DFT results

According to DFT-r2SCAN, orthorhombic TaCrP in Pnma, orthorhombic has a formation energy of -0.69 eV per atom. At the DFT-r2SCAN level, orthorhombic NaLiSiO3 in Pna21, orthorhombic shows a formation energy of -2.62 eV per atom. According to HSEsol, TlPbI3 in Cmcm has a formation energy of -0.69 eV per atom. At the r²SCAN+rVV10 level, tetragonal Cs2Cd3Te4 in P42/nnm, tetragonal shows a formation energy of -0.85 eV per atom. At the r²SCAN+rVV10 level, InGeTe3 in R-3 shows a formation energy of -0.27 eV per atom. According to DFT-PBE, tetragonal NaMg2CoH4 in I-42m, tetragonal has a formation energy of -0.08 eV per atom. At the DFT-r2SCAN level, trigonal AsSeI in P3m1, trigonal shows a formation energy of -0.13 eV per atom. At the r²SCAN+rVV10 level, orthorhombic Rb6AuBiTe in Imm2, orthorhombic shows a formation energy of -0.61 eV per atom. At the DFT-PBE level, trigonal Ta2NCl2 in P-3m1, trigonal shows a formation energy of -0.88 eV per atom. According to rev-vdW-DF2, tetragonal LiGaSe2 in I-42d, tetragonal has a formation energy of -0.90 eV per atom. At the DFT-r2SCAN level, CaRhF7 in Imma shows a formation energy of -2.42 eV per atom. At the DFT-r2SCAN level, Be3CH2 in P-62m shows a formation energy of 0.06 eV per atom.